Relaxed structures from a DFT study of interstitial Li at the In core of the perfect 60° dislocation in InP (F-43m)

They can include metastable forms and reference structures, such as a clean host or a free molecule. Learned potentials proposed many of the starting structures, and made any amorphous part.

The defect in the dipole's cell (In288LiP288, charge +1), relaxed in r2SCAN:
577
Lattice="19.6787 -20.5315 -0.9592 23.5939 20.5315 0.4259 0 0 16.707" pbc="T T T"
P 23.932 -3.851 -0.062
In 19.049 -2.979 -0.067
In 26.342 -3 -0.058
P 16.709 -3.884 0.04
P 21.712 -7.258 0.124
P 29.091 -7.191 0.137
In 24.117 -6.414 0.091
P 31.574 -3.567 0.094
P 21.517 -17.533 0.212
In 23.976 -16.657 0.204
P 24.138 -14.09 0.224
In 26.584 -13.258 0.229
P 26.643 -10.671 0.192
In 21.779 -9.819 0.2
In 29.078 -9.807 0.216
In 16.908 -6.421 0.208
In 31.517 -6.229 0.192
P 11.418 -0.63 0.239
In 16.815 -16.68 0.272
P 16.951 -14.127 0.34
In 19.348 -13.241 0.264
P 19.38 -10.686 0.262
In 14.626 -9.848 0.4
P 14.551 -7.32 0.411
In 34.204 -2.898 0.41
P 12.244 -10.714 0.537
In 12.061 -3.083 0.456
In 9.83 -6.611 0.643
P 42.139 -0.467 0.587
In 37.484 0.435 0.616
P 35.012 -0.421 0.693
P 7.412 -7.326 0.768
P 9.801 -4.126 0.803
P 38.007 2.956 0.771
In 5.355 -2.929 0.933
In 33.468 4.058 0.933
In 35.861 7.304 0.894
P 31.115 3.15 1.039
P 33.437 6.563 1.002
P 6.037 -0.446 1.143
In 1.319 0.467 1.108
In 28.685 7.382 1.137
In 31.026 10.695 1.103
In 8.571 0.386 1.164
P 9.212 2.899 1.194
P 28.622 9.89 1.208
In 11.793 3.605 1.276
In 26.408 3.819 1.275
P 11.773 6.253 1.254
P 26.314 6.411 1.315
In 14.185 7.208 1.317
P 14.207 9.824 1.255
P 21.481 9.814 1.341
In 16.641 10.671 1.323
In 23.871 10.706 1.3
P 16.725 13.255 1.327
P 23.949 13.256 1.346
In 26.344 14.158 1.299
P 16.852 2.951 1.44
P 19.107 6.386 1.378
In 21.501 7.256 1.36
In 19.17 14.093 1.367
P 19.4 16.655 1.436
P 26.542 16.703 1.396
In 21.858 17.547 1.44
P 14.919 -0.56 1.464
P 24.078 2.939 1.455
In 19.255 3.82 1.467
In 17.258 0.399 1.629
P 22.155 -0.473 1.72
P 29.319 -0.417 1.712
In 24.517 0.405 1.704
P 20.279 -3.855 2.042
In 22.659 -2.999 2.001
In 31.446 0.821 2.014
P 27.678 -3.806 2.069
In 15.498 -3.008 2.11
In 30.117 -2.905 2.12
P 25.375 -7.245 2.191
In 20.487 -6.405 2.207
In 27.796 -6.387 2.209
In 20.359 -16.659 2.306
P 20.524 -14.101 2.347
In 22.942 -13.233 2.313
P 22.992 -10.667 2.29
P 30.277 -10.725 2.317
In 25.413 -9.821 2.273
P 18.109 -7.278 2.297
P 32.73 -7.163 2.304
P 17.939 -17.571 2.351
In 15.809 -13.235 2.438
In 18.191 -9.824 2.355
P 15.808 -10.698 2.476
In 13.362 -6.481 2.512
In 35.201 -6.392 2.453
P 13.219 -3.961 2.522
P 35.391 -3.812 2.506
In 11.052 -9.909 2.642
In 37.909 -2.994 2.57
P 11.013 -7.404 2.714
P 38.565 -0.488 2.701
In 41.019 0.432 2.681
In 34.072 0.676 2.822
In 6.287 -6.435 2.875
In 8.774 -3.172 2.92
In 36.96 3.92 2.873
P 6.371 -3.904 3.002
P 34.563 3.16 3.006
P 37.013 6.445 2.966
In 32.279 7.379 3.109
P 2.444 -0.427 3.193
In 4.915 0.465 3.226
In 30.004 3.989 3.157
P 32.213 9.884 3.18
P 9.523 -0.731 3.284
P 5.479 2.994 3.251
In 7.989 3.797 3.277
P 8.104 6.382 3.281
P 29.857 6.539 3.262
In 10.568 7.184 3.33
In 13.003 10.742 3.329
In 27.446 10.738 3.308
In 13.554 0.256 3.427
P 13.136 2.839 3.386
P 27.643 3.046 3.429
Li 27.522 5.606 3.389
P 15.448 6.368 3.422
In 25.041 7.33 3.398
P 17.859 9.809 3.417
P 25.062 9.858 3.389
In 20.275 10.669 3.431
P 27.481 13.269 3.375
In 22.776 14.117 3.443
In 15.549 3.78 3.497
In 22.885 3.834 3.538
P 22.707 6.388 3.459
In 17.867 7.234 3.458
P 20.361 13.233 3.453
P 23.007 16.671 3.521
In 25.428 17.593 3.496
P 20.511 2.962 3.574
P 18.538 -0.462 3.76
P 25.765 -0.46 3.833
In 20.908 0.417 3.772
In 28.085 0.493 3.766
P 23.936 -3.844 4.115
In 19.049 -2.979 4.11
In 26.347 -2.991 4.121
P 16.709 -3.884 4.217
P 21.714 -7.255 4.301
P 29.091 -7.192 4.314
In 24.12 -6.408 4.268
P 31.575 -3.57 4.269
P 21.517 -17.534 4.389
In 16.814 -16.68 4.449
In 23.976 -16.657 4.381
P 24.138 -14.09 4.401
In 26.584 -13.259 4.405
In 19.348 -13.241 4.441
P 19.381 -10.685 4.439
P 26.643 -10.671 4.368
In 21.78 -9.817 4.377
In 29.078 -9.808 4.393
In 16.908 -6.421 4.385
In 31.517 -6.231 4.369
P 11.418 -0.629 4.416
P 16.951 -14.127 4.516
In 14.626 -9.847 4.576
P 14.551 -7.32 4.587
In 12.062 -3.081 4.633
In 34.203 -2.898 4.587
P 12.244 -10.713 4.714
In 9.832 -6.609 4.821
P 42.138 -0.467 4.764
In 37.477 0.435 4.796
P 7.414 -7.321 4.946
P 35.001 -0.42 4.876
P 38.006 2.955 4.948
P 9.802 -4.124 4.98
In 5.355 -2.929 5.11
In 33.468 4.06 5.121
In 35.862 7.305 5.067
P 33.439 6.565 5.184
P 6.038 -0.446 5.319
In 8.571 0.386 5.341
In 1.318 0.467 5.284
P 31.11 3.169 5.262
In 31.033 10.701 5.291
P 9.212 2.899 5.37
P 11.773 6.253 5.431
In 28.7 7.41 5.426
P 14.207 9.825 5.432
P 28.624 9.911 5.391
In 11.793 3.605 5.453
P 26.326 6.421 5.466
In 14.185 7.208 5.495
P 21.481 9.814 5.519
In 16.641 10.671 5.501
In 23.871 10.706 5.492
P 16.725 13.255 5.504
P 23.949 13.256 5.525
In 19.17 14.093 5.545
In 26.343 14.158 5.477
P 14.919 -0.559 5.641
P 24.084 2.945 5.643
P 16.853 2.952 5.616
In 19.256 3.82 5.645
In 26.419 3.832 5.587
P 19.107 6.386 5.557
In 21.5 7.256 5.551
P 19.4 16.655 5.614
P 26.542 16.703 5.573
In 21.858 17.547 5.618
In 17.258 0.4 5.806
P 22.155 -0.47 5.897
P 29.322 -0.419 5.89
In 24.517 0.409 5.892
P 20.279 -3.853 6.218
P 27.679 -3.805 6.246
In 22.66 -2.998 6.179
In 31.435 0.835 6.217
In 15.5 -3.006 6.287
In 30.119 -2.907 6.295
In 25.413 -9.821 6.449
P 25.375 -7.245 6.368
In 20.488 -6.404 6.383
In 27.797 -6.387 6.385
P 17.938 -17.572 6.528
In 20.359 -16.659 6.483
P 20.524 -14.102 6.523
In 22.942 -13.233 6.49
P 22.992 -10.667 6.467
P 30.277 -10.726 6.494
In 18.191 -9.823 6.531
P 18.109 -7.277 6.473
P 32.73 -7.164 6.481
In 15.809 -13.234 6.614
In 35.201 -6.392 6.63
P 15.808 -10.697 6.652
In 13.365 -6.477 6.69
P 13.22 -3.958 6.699
P 35.391 -3.812 6.683
In 37.909 -2.995 6.747
In 11.058 -9.904 6.821
P 11.017 -7.399 6.891
P 38.564 -0.488 6.878
In 41.018 0.432 6.858
In 34.066 0.68 7.008
In 6.288 -6.434 7.055
In 8.774 -3.172 7.098
In 36.962 3.921 7.051
P 37.014 6.447 7.141
P 6.371 -3.903 7.18
P 34.567 3.162 7.189
In 32.28 7.383 7.295
P 2.444 -0.427 7.369
In 4.915 0.465 7.403
P 5.479 2.994 7.427
In 29.926 4.045 7.35
P 32.224 9.891 7.361
P 9.523 -0.731 7.461
In 7.989 3.797 7.454
P 8.104 6.382 7.458
P 29.89 6.552 7.46
In 10.569 7.184 7.507
In 13.003 10.742 7.506
In 27.445 10.743 7.502
In 13.555 0.256 7.604
P 13.136 2.839 7.563
P 27.661 3.002 7.643
P 15.448 6.368 7.6
P 22.735 6.39 7.629
In 17.867 7.233 7.638
In 25.101 7.29 7.592
P 17.86 9.809 7.595
P 25.072 9.833 7.561
In 20.276 10.668 7.61
P 20.362 13.232 7.63
P 27.481 13.274 7.554
In 22.776 14.117 7.623
In 15.549 3.78 7.673
In 22.882 3.835 7.727
P 23.007 16.671 7.698
In 25.429 17.592 7.673
P 20.508 2.962 7.753
P 18.539 -0.461 7.937
In 28.077 0.481 7.946
P 25.758 -0.477 8.011
In 20.91 0.418 7.952
P 23.932 -3.851 8.293
In 19.05 -2.978 8.287
In 26.342 -2.999 8.3
In 24.117 -6.413 8.445
P 16.71 -3.883 8.394
P 31.575 -3.57 8.446
P 26.643 -10.671 8.545
P 21.712 -7.258 8.478
P 29.091 -7.192 8.491
In 31.517 -6.23 8.545
P 21.517 -17.534 8.565
In 16.815 -16.68 8.626
In 23.976 -16.657 8.558
P 24.138 -14.09 8.578
In 26.584 -13.259 8.582
In 19.347 -13.241 8.617
P 19.38 -10.685 8.615
In 21.779 -9.818 8.554
In 29.078 -9.807 8.569
In 16.909 -6.42 8.562
P 11.419 -0.629 8.593
P 16.951 -14.127 8.692
In 14.629 -9.846 8.753
P 14.553 -7.318 8.764
In 12.062 -3.082 8.81
In 34.202 -2.897 8.764
P 12.249 -10.711 8.892
P 42.138 -0.467 8.94
In 9.83 -6.611 8.998
In 37.476 0.436 8.975
P 7.413 -7.327 9.123
P 35.002 -0.42 9.056
P 38.007 2.955 9.126
P 9.802 -4.125 9.157
In 35.87 7.306 9.248
In 5.355 -2.929 9.288
In 33.457 4.065 9.297
P 31.1 3.179 9.421
P 33.452 6.57 9.364
P 6.037 -0.446 9.496
In 8.57 0.386 9.518
In 1.318 0.467 9.461
P 9.212 2.899 9.547
In 28.662 7.362 9.549
In 31.023 10.692 9.466
In 11.793 3.605 9.629
P 11.773 6.253 9.607
P 14.208 9.824 9.609
P 28.623 9.881 9.567
In 26.441 3.874 9.715
P 19.116 6.387 9.731
P 26.317 6.42 9.656
In 14.186 7.207 9.672
In 21.517 7.251 9.722
P 21.487 9.811 9.694
In 16.642 10.671 9.678
In 23.881 10.693 9.663
P 23.952 13.248 9.7
P 16.725 13.255 9.681
In 19.17 14.092 9.722
In 26.343 14.159 9.656
P 14.92 -0.558 9.818
P 16.852 2.952 9.793
P 24.105 2.955 9.819
In 19.255 3.821 9.823
P 19.401 16.654 9.79
P 26.542 16.704 9.751
In 21.859 17.546 9.795
In 17.259 0.401 9.983
P 22.159 -0.467 10.074
P 29.325 -0.425 10.067
In 24.521 0.419 10.065
P 20.281 -3.852 10.395
P 27.68 -3.807 10.423
In 22.661 -2.995 10.356
In 31.428 0.85 10.377
P 25.374 -7.246 10.545
In 15.5 -3.006 10.463
In 30.121 -2.905 10.473
P 22.991 -10.667 10.644
In 25.413 -9.822 10.626
In 20.488 -6.403 10.56
In 27.796 -6.387 10.562
P 17.94 -17.571 10.705
In 20.36 -16.659 10.659
P 20.524 -14.101 10.7
In 22.941 -13.233 10.667
P 30.277 -10.726 10.67
In 18.193 -9.823 10.708
P 18.11 -7.277 10.65
P 32.73 -7.164 10.657
In 15.813 -13.234 10.793
P 15.81 -10.697 10.83
In 35.201 -6.392 10.806
In 13.365 -6.478 10.866
P 13.22 -3.959 10.876
P 35.391 -3.813 10.859
In 37.909 -2.995 10.923
In 11.056 -9.905 10.996
In 41.02 0.433 11.034
P 11.017 -7.4 11.068
P 38.567 -0.489 11.054
In 6.287 -6.436 11.229
In 34.055 0.681 11.184
In 36.959 3.921 11.227
In 8.774 -3.172 11.274
P 37.019 6.446 11.32
P 6.371 -3.904 11.357
P 34.564 3.162 11.362
P 2.445 -0.427 11.546
In 29.923 4.046 11.52
In 32.267 7.38 11.463
P 32.223 9.889 11.535
P 9.523 -0.731 11.638
In 4.915 0.465 11.58
P 5.479 2.994 11.604
In 7.989 3.797 11.631
P 8.104 6.382 11.635
P 29.876 6.553 11.61
P 13.135 2.839 11.74
In 10.568 7.184 11.683
In 25.109 7.284 11.749
P 25.07 9.83 11.743
In 13.003 10.741 11.682
In 27.445 10.734 11.666
P 27.482 13.268 11.73
In 13.555 0.256 11.78
P 27.653 3.007 11.796
In 15.548 3.78 11.85
P 15.452 6.369 11.776
P 22.736 6.393 11.812
In 17.873 7.233 11.812
P 17.862 9.809 11.771
In 20.28 10.666 11.784
P 20.363 13.23 11.807
In 22.779 14.111 11.797
P 20.511 2.963 11.928
In 22.887 3.837 11.893
P 23.008 16.667 11.875
In 25.428 17.593 11.85
P 18.539 -0.461 12.114
In 20.91 0.419 12.126
In 28.076 0.491 12.114
P 25.76 -0.475 12.185
P 23.933 -3.85 12.469
In 19.05 -2.978 12.463
In 26.343 -2.997 12.475
In 24.117 -6.412 12.622
P 16.71 -3.883 12.57
P 31.577 -3.573 12.622
P 21.518 -17.533 12.742
In 23.976 -16.657 12.734
P 26.643 -10.672 12.722
In 21.779 -9.818 12.731
In 29.078 -9.808 12.746
P 21.712 -7.258 12.655
P 29.091 -7.192 12.667
In 16.909 -6.42 12.738
In 31.517 -6.232 12.722
In 16.815 -16.68 12.802
P 24.138 -14.09 12.754
In 26.584 -13.259 12.759
In 19.348 -13.241 12.795
P 19.38 -10.686 12.793
P 11.419 -0.63 12.769
P 16.952 -14.127 12.871
In 14.628 -9.846 12.93
P 14.552 -7.318 12.941
In 34.203 -2.897 12.94
In 12.062 -3.082 12.986
P 12.248 -10.712 13.067
P 42.14 -0.467 13.115
In 37.478 0.435 13.149
In 9.829 -6.612 13.174
P 35.005 -0.42 13.228
P 7.412 -7.328 13.299
P 9.802 -4.126 13.334
P 38.009 2.955 13.301
In 35.867 7.306 13.422
In 5.355 -2.93 13.464
In 33.456 4.064 13.469
P 33.448 6.569 13.533
In 1.319 0.467 13.637
P 31.099 3.176 13.593
In 31.022 10.691 13.637
P 6.037 -0.446 13.673
In 8.57 0.386 13.695
P 9.212 2.899 13.724
In 28.662 7.36 13.701
P 28.623 9.879 13.739
In 11.793 3.605 13.806
P 11.773 6.253 13.784
P 26.317 6.42 13.834
In 14.185 7.208 13.847
P 14.207 9.825 13.786
In 23.881 10.693 13.837
In 26.344 14.157 13.829
In 26.44 3.874 13.865
P 19.116 6.387 13.91
In 21.516 7.251 13.896
P 21.487 9.811 13.872
In 16.642 10.671 13.853
P 23.952 13.247 13.879
P 16.725 13.255 13.857
In 19.17 14.092 13.897
P 26.542 16.703 13.927
P 14.919 -0.559 13.994
P 16.851 2.952 13.969
P 24.104 2.954 13.99
In 19.254 3.821 13.995
P 19.4 16.654 13.966
In 21.859 17.547 13.969
P 22.159 -0.467 14.249
P 29.328 -0.428 14.235
In 17.258 0.4 14.159
In 24.52 0.419 14.235
In 22.661 -2.995 14.531
P 20.28 -3.853 14.572
P 27.68 -3.808 14.599
In 15.5 -3.007 14.64
In 30.121 -2.907 14.647
In 31.43 0.849 14.553
P 25.375 -7.246 14.721
In 20.488 -6.404 14.737
In 27.796 -6.388 14.738
In 20.359 -16.659 14.836
In 22.942 -13.233 14.844
P 22.992 -10.667 14.821
P 30.277 -10.725 14.847
In 25.413 -9.822 14.803
P 18.11 -7.278 14.827
P 32.73 -7.163 14.835
P 17.939 -17.571 14.882
P 20.525 -14.102 14.877
In 18.191 -9.824 14.885
In 15.809 -13.234 14.97
P 15.808 -10.698 15.007
In 13.365 -6.478 15.043
In 35.201 -6.392 14.983
P 35.391 -3.813 15.036
P 13.22 -3.959 15.053
In 37.909 -2.995 15.099
In 11.057 -9.905 15.171
P 11.016 -7.4 15.244
P 38.57 -0.489 15.228
In 41.022 0.432 15.21
In 6.287 -6.436 15.404
In 34.058 0.676 15.356
In 36.962 3.921 15.401
P 6.371 -3.904 15.533
In 8.774 -3.172 15.45
P 34.568 3.158 15.531
P 37.013 6.446 15.498
In 32.273 7.381 15.633
P 2.444 -0.427 15.723
In 29.926 4.044 15.689
P 32.223 9.889 15.709
P 9.523 -0.732 15.814
In 4.915 0.465 15.756
P 5.479 2.994 15.781
In 7.989 3.797 15.808
P 8.104 6.382 15.811
P 29.881 6.55 15.768
In 27.447 10.737 15.833
P 13.135 2.838 15.917
P 27.658 2.991 15.943
In 10.569 7.184 15.86
In 25.101 7.29 15.907
P 17.86 9.809 15.947
P 25.072 9.833 15.925
In 13.003 10.742 15.859
P 27.482 13.269 15.905
In 13.554 0.255 15.957
In 15.549 3.78 16.026
P 15.448 6.368 15.952
P 22.735 6.391 15.993
In 17.867 7.233 15.986
In 20.276 10.668 15.958
P 20.362 13.232 15.983
In 22.776 14.117 15.971
In 25.428 17.593 16.026
P 20.505 2.961 16.102
In 22.877 3.834 16.056
P 23.007 16.671 16.051
P 18.538 -0.462 16.291
In 20.909 0.417 16.301
In 28.079 0.476 16.282
P 25.758 -0.478 16.358
